CdF6K2Zn (Fm-3m) was studied in HSE06, where its calculated band gap E_g equals 5.6 eV. Within HSE06, NiPRh (P-62m) is found to have a calculated band gap E_g of 0.0 eV. Within HSE06, SrHBr3 (Pna21) is found to have a calculated band gap E_g of 5.6 eV. Within HSE06, Tl2US2F2 (C2/m) is found to have a calculated band gap E_g of 1.7 eV.